Computed values

formula & space group & method & orientation-averaged CLTE at 300 K calculated with r²SCAN+U [ppm/K] & mean α$_L$ (r²SCAN+U, 300–1000 K) [ppm/K] & thermodynamic Grüneisen parameter at 300 K from r2SCAN with a Hubbard U correction & (∂p/∂T)_V (300 K, r2SCAN+U) [MPa/K] \\
\hline
cubic CaCu$_3$O$_4$ & Pm-3n & r2SCAN+U, quasi-harmonic to first order & 8.6 & 10.2 & 1.34 & 4.15 \\
cubic Li$_3$O$_4$V & P-43m & r2SCAN+U, quasi-harmonic to first order & 14.2 & 17.8 & 1.04 & 2.88 \\